When Nb₃ZrCN₃ in P3m1, No. 156 is calculated with r2SCAN+SOC, the density of states within about 0.2 eV of the Fermi level is 0.414 states/eV per atom. When AuIrTi₄ in P4/mmm, No. 123 is calculated with LDA, the density of states within about 0.2 eV of the Fermi level is 0.517 states/eV per atom. We ran GGA-PBEsol on the (11-20) surface of NbCrGaC in P63mc (4.5 Å film) and found that its density of states within about 0.2 eV of the Fermi level is 0.863 states/eV per atom. We ran r2SCAN+SOC on Sc₂Se in P6₃/mmc, No. 194 and found that its density of states within about 0.2 eV of the Fermi level is 1.732 states/eV per atom. When the (10-10) surface of Pt3Pd2Zn4 in P-3m1 (11.1 Å film) is calculated with BLYP, the density of states within about 0.2 eV of the Fermi level is 0.360 states/eV per atom. When the (110) surface of AlAu₂Ti in P4/mmm, No. 123 (8.6 Å film) is calculated with LDA (remark: doubtful), the density of states within about 0.2 eV of the Fermi level is 0.802 states/eV per atom and the spin polarisation near the Fermi level is 11.20 %. When the (110) surface of CrMo₄Ta₃ in P4/mmm, No. 123 (8.9 Å film) is calculated with HSE06, the density of states within about 0.2 eV of the Fermi level is 0.575 states/eV per atom. We ran HSE06 on the (101) surface of NiIr₄Y₅ in P4/mmm, No. 123 (9.8 Å film) and found that its density of states within about 0.2 eV of the Fermi level is 0.467 states/eV per atom. When the (10-10) surface of Rh2Pt7 in P-31m (8.2 Å film) is calculated with GGA-PBEsol, the density of states within about 0.2 eV of the Fermi level is 1.946 states/eV per atom. When Ca₄S₃ in R-3m, No. 166 is calculated with r2SCAN+D3(BJ)-ATM, the density of states within about 0.2 eV of the Fermi level is 0.173 states/eV per atom. When the (100) surface of IrPd2Zn5 in I4/mmm (7.8 Å film) is calculated with HSE06 (remark: doubtful), the density of states within about 0.2 eV of the Fermi level is 0.353 states/eV per atom. We ran HSE06 on the (110) surface of Zn₂ZrSc in P4/mmm, No. 123 (4.6 Å film) and found that its density of states within about 0.2 eV of the Fermi level is 1.038 states/eV per atom.